orthorhombic YZn2In intermetallic [Cmcm, No. 63]; PET-OMAD-S (machine-learned potential); atomic volume 19.5 Å³/atom
TlSe-type In0.5Ga0.5Se, at 1 GPa; hybrid DFT (HSE06); atomic volume 25.5 Å³/atom